First-principles data

Formula & System & Method & Remark & Ground-state N partial charge from intrinsic atomic orbitals [e] \\
\hline
SiO$_{2}$ on the Si$_{3}$N$_{4}$ substrate in model 2 & N atom (bonded to 1 H at 1.01 Å and 2 Si at 1.71 to 1.72 Å; 2.3 Å from the defect's centre; 2.6 Å into the amorphous Si3N4 from the interface) at an N dangling bond (backed by two Si) (charge 0; spin moment 1 μB; 1.2 Å into the amorphous Si3N4 from the interface) in a stack & HSE & one small model of the interface & -0.96 \\
Si$_{3}$N$_{4}$/GaN stack with interfaces on the polar GaN faces & N atom (bonded to 3 Si at 1.66 to 1.78 Å; 2.6 Å from the defect's centre; 4.5 Å into the amorphous Si3N4 from the interface at the Ga face (0001) of GaN) at an N vacancy (charge +1; 5.5 Å into the amorphous Si3N4 from the interface at the Ga face (0001) of GaN) in a stack & HSE & one small model of the interface & -1.12 \\
Si$_{3}$N$_{4}$/Al$_{0.25}$Ga$_{0.75}$N stack with interfaces on the polar Al$_{0.25}$Ga$_{0.75}$N faces & N atom (bonded to 2 Al at 1.88 to 1.90 Å and 2 Ga at 1.97 Å; 1.3 Å into the Al0.25Ga0.75N from the interface at the metal face (0001) of Al0.25Ga0.75N) in a stack & HSE & one small model of the interface & -0.97 \\
Al$_{2}$O$_{3}$-on-GaN heterostructure with (0001) substrate orientation & N atom (bonded to 3 Ga at 1.91 to 2.00 Å and 1 Al at 1.92 Å; 2.4 Å from the defect's centre; 0.7 Å into the GaN from the interface at the N face (000-1) of GaN) at interstitial H (charge -1; 2.2 Å into the GaN from the interface at the N face (000-1) of GaN) in a stack & HSE & one small model of the interface; the glass has partly ordered & -0.91 \\